Simulation summary

Q: What does HSE06 with spin-orbit coupling where it matters, at 300 K give for MgCd2ZnTe4 [I-4] (carriers: electrons)?
A: The density of states effective mass for electrons mde with the HSE06 hybrid functional is 0.13 m_0.

Task: estimate the HSE06 with spin-orbit coupling where it matters, at 300 K result for cadmium germanium nitride [Pna21].
Answer: density of states effective mass for electrons mde with the HSE06 hybrid functional 0.19 m_0